Calculated properties

* clean Cu(100) surface, recoil ejection of Cu from the surface, primary knock-on atom: outermost Cu with 8 Cu–Cu bonds to the surface, 5.133 eV along the outward normal, 1.01 nm² simulation cell, 0 K, one trajectory: r²SCAN molecular dynamics (remark: may be off, as the trajectory didn't conserve energy well) local magnetic moment in the atomic spheres of the Cu at 139.58 fs 0.24 μ_B, local magnetic moment in the atomic spheres of the Cu at 175.45 fs 0.28 μ_B